Simulation summary

- Ag4Cu (Pmmm): r2SCAN+SOC density of states N(E) averaged over approximately E_F ± 0.2 eV 0.247 states/eV per atom